Simulation summary

CH4 adsorbate on the (0001) surface of α-quartz SiO2 with a geminal silanol coverage of 9.7 per nm², adsorbed without dissociation, 0.70/nm²
functional: rev-vdW-DF2//r2SCAN+rVV10
remark: the same calculation in r2SCAN+rVV10 missed its lab check
E_ads (negative for stable adsorption): -0.11 eV

Ru(0001) (clean surface), reaction Ru(EtCp)2 → C14H17Ru* + H* (by C-H scission; Ru(EtCp)2 = bis(ethylcyclopentadienyl)ruthenium) at a full inhibitor layer of butanoic acid (bound by nPrCOOH → C4H7O2* + ½ H2; 6.3 per nm²), 10 Pa gas pressure, 1.57 nm² cell
functional: transition-state theory on r2SCAN+rVV10
remark: not checked against measurements; a structure isn't fully relaxed; from a constrained structure, not a true saddle; the inhibitors move aside, over an unknown barrier; with estimated vibrations
Arrhenius Ea of the reaction from the adsorbed state at 250 °C: 3.97 eV
log10(A / s⁻¹) for the reaction from the adsorbed state at 250 °C: 12.8
common logarithm of the forward reaction rate coefficient (per second, from the adsorbed state) at 250 °C: -25.4
log10 of the reactive sticking probability at 250 °C: -39.5

amorphous oxide with a metal composition of In:Ga:Zn = 1:1:2, O atom (bonded to 1 Ga and 3 Zn at 1.92 to 2.02 Å), defect-free, melt-quenched sample 3
functional: LAK on r2SCAN geometries
remark: such values missed their lab check; a learned potential made the glass
C_Q(¹⁷O): 0.94 MHz

low-density amorphous InGaZnO4 (4.75 g/cm³) with one O atom replaced by F, O site, original bond lengths 1.82 Å (Ga), 2.06 Å (In), 2.11 Å (In)
functional: DD-PBE0
remark: a learned potential made the glass; not checked against measurements; one site in one model
reaction energy ΔE for V_O (charge 0) + ½F2 → filled site (charge +1) with EF at the conduction band minimum (negative if favourable): -3.53 eV
reaction energy ΔE for V_O (charge +2) + ½F2 → filled site (charge +1) with EF at the conduction band minimum (negative if favourable): -5.14 eV

cubic Dy2O3, N_O center
functional: DFT-HSE06
N–O nearest-neighbour bond length for charge +3: 1.26 Å
off-center distance of the N dopant, charge state +3: 1.09 Å
N–O nearest-neighbour bond length for charge +2: 1.37 Å
off-center distance of the N dopant, charge state +2: 0.96 Å
N–Dy nearest-neighbour bond length for charge 0: 2.29 Å
off-center distance of the N dopant, charge state 0: 0.08 Å

AlSb (F-43m, no. 216), C_Sb center, charge state -1
functional: DFT-r2SCAN
off-center displacement of C: 0.00 Å

surface step PH2(ads) → PH(ads) + H(ads) on CsCl-structured RuSi(110) with mixed Ru/Si termination
functional: rev-vdW-DF2
remark: not checked against measurements
reaction energy with each species adsorbed separately: 0.27 eV

gaseous Si(OH)(OtBu)2, name: bis(tert-butoxo)(hydroxo)silicon
functional: binary-encounter-Bethe (BEB) theory on Hartree-Fock orbitals with an ωB97M-V threshold
remark: not checked against measurements
ionization rate constant Kiz for Maxwellian electrons at Te = 2 eV: 6e-16 m³/s
ionization rate constant Kiz for Maxwellian electrons at Te = 3 eV: 4.3e-15 m³/s
ionization rate constant Kiz for Maxwellian electrons at Te = 5 eV: 2.9e-14 m³/s
ionization rate constant Kiz for Maxwellian electrons at Te = 10 eV: 1.7e-13 m³/s